1. SrGeO3 in P212121: r2SCAN rms displacement u<sub>rms</sub> of Sr along [100] at T = 298 K 0.096 Å, square root of the b-axis mean-square displacement of Sr at 298 K 0.105 Å, rms displacement of Sr along c at 298 K 0.097 Å, rms displacement u<sub>rms</sub> of Ge along [100] at T = 298 K 0.086 Å, square root of the b-axis mean-square displacement of Ge at 298 K 0.083 Å, rms displacement of Ge along c at 298 K 0.081 Å
2. Ca4Mg4Fe3H22 in P-43m: r2SCAN (remark: signs depend on the cell's orientation) electronic contribution to the electro-optic coefficient r41 0.79 pm/V
3. Ca<sub>2</sub>ZnBiN in P4/mmm, tetragonal: r2SCAN (remark: without LO-TO splitting) highest optical phonon frequency at Γ 459 cm-1
4. Pb2O3 in R-3: r2SCAN+rVV10 rms displacement of Pb along c at 298 K 0.112 Å, root-mean-square displacement of lead perpendicular to the c axis at 298 K 0.088 Å, rms displacement of O along c at 298 K 0.139 Å, root-mean-square displacement of oxygen perpendicular to the c axis at 298 K 0.105 Å
5. BaEr<sub>2</sub>NiO<sub>5</sub> in Immm, orthorhombic: r2SCAN+U rms displacement u<sub>rms</sub> of Ba along [100] at T = 298 K 0.102 Å, square root of the b-axis mean-square displacement of Ba at 298 K 0.076 Å, rms displacement of Ba along c at 298 K 0.084 Å, rms displacement u<sub>rms</sub> of Er along [100] at T = 298 K 0.065 Å, square root of the b-axis mean-square displacement of Er at 298 K 0.061 Å, rms displacement of Er along c at 298 K 0.056 Å
6. Sr2ScGaS5 in Cmc21: r2SCAN (remark: signs depend on the cell's orientation) piezoelectric constant e<sub>15</sub> 0.15 C/m2, piezoelectric constant e<sub>24</sub> -0.05 C/m2, piezoelectric constant e<sub>31</sub> 0.11 C/m2, piezoelectric constant e<sub>32</sub> 0.25 C/m2, piezoelectric constant e<sub>33</sub> 0.04 C/m2
7. Sr<sub>2</sub>MgMoO<sub>6</sub> in I4/m, tetragonal, negative charge carriers (e⁻): HSE06+SOC maximum power factor per unit relaxation time (PF/τ) at 300 K 19 ×10¹⁰ W/(m K² s), maximum power factor per unit relaxation time (PF/τ) at 600 K 47 ×10¹⁰ W/(m K² s), maximum power factor per unit relaxation time (PF/τ) at 900 K 62 ×10¹⁰ W/(m K² s)
8. Sr<sub>3</sub>Sc<sub>4</sub>O<sub>9</sub> in R3, rhombohedral: r2SCAN (remark: signs depend on the cell's orientation) electrooptic constant r<sub>33</sub> -5.13 pm/V, electrooptic constant r<sub>11</sub> 0.87 pm/V, electrooptic constant r<sub>13</sub> -0.69 pm/V, electrooptic constant r<sub>22</sub> 0.39 pm/V, electrooptic constant r<sub>41</sub> -0.23 pm/V, electrooptic constant r<sub>51</sub> 0.12 pm/V
9. ordered W<sub>0.5</sub>Mo<sub>0.5</sub>S<sub>2</sub> in Cmm2, orthorhombic: r2SCAN+SOC (remark: The undoped crystal's own electrons and holes change the coefficient by 10 μV/K or more up to 10¹⁸ per cm³ at 900 K, and the second set's often at heavier doping and lower temperature too. Those values hang on the gap, and on giving electrons and holes the same relaxation time. r2SCAN usually makes a gap too narrow. HSE06 gives these bands a gap of 1.49 eV) σ<sub>aa</sub>/τ at zero doping and T = 600 K 0.00025 ×10¹⁸ per Ω m s, σ<sub>aa</sub>/τ at zero doping and T = 900 K 0.015 ×10¹⁸ per Ω m s, conductivity-to-relaxation-time ratio (undoped, b direction, 600 K) 0.00019 ×10¹⁸ per Ω m s, conductivity-to-relaxation-time ratio (undoped, b direction, 900 K) 0.011 ×10¹⁸ per Ω m s, intrinsic σ/τ along c at 600 K 0.00022 ×10¹⁸ per Ω m s, intrinsic σ/τ along c at 900 K 0.014 ×10¹⁸ per Ω m s
10. GaSnO(BO<sub>3</sub>) in Pnma, orthorhombic: r2SCAN ε<sub>s</sub> 12.3
11. ScZrN in P-6m2, hexagonal: r2SCAN plasma frequency ω<sub>p</sub> 2.2 eV, ⟨v_F²⟩^(1/2) 0.31 ×10⁶ m/s, density of states at the Fermi level for both spins 0.30 per eV per atom, λ<sub>e</sub>-ph 0.32, λ<sub>tr</sub> 0.28, phonon energy at 50% of the integrated transport EPC strength λ<sub>tr</sub> 13 meV
12. MgCrO4 in Cmcm: r2SCAN dν/dP of the highest-wavenumber mode 2.9 cm-1/GPa, Grüneisen parameter of the highest-frequency mode 0.19, minimum mode Grüneisen parameter γ<sub>min</sub> (ω ≥ 50 cm-1) -0.17, B<sub>0</sub> 67 GPa
13. orthorhombic ErCrO<sub>3</sub>: r2SCAN+U average Er vibrational frequency ω<sub>av</sub> 135 cm-1, average Cr vibrational frequency ω<sub>av</sub> 333 cm-1, average O vibrational frequency ω<sub>av</sub> 457 cm-1
14. Zr<sub>5</sub>Pb<sub>3</sub>Si in P6<sub>3</sub>/mcm, hexagonal: r2SCAN one-dimensional r.m.s. amplitude of vibration of zirconium atoms at 0 K 0.038 Å, one-dimensional r.m.s. amplitude of vibration of lead atoms at 0 K 0.031 Å, one-dimensional r.m.s. amplitude of vibration of silicon atoms at 0 K 0.049 Å
15. rhombohedral FeF3 in R-3c, at 300 K: r2SCAN+U 50% thermal conductivity accumulation frequency 83 cm-1, 90% thermal conductivity accumulation frequency 300 cm-1
16. BaZnOSe in P3m1, trigonal, at 300 kelvin: r2SCAN 50% thermal conductivity accumulation frequency 47 cm-1, 90% thermal conductivity accumulation frequency 128 cm-1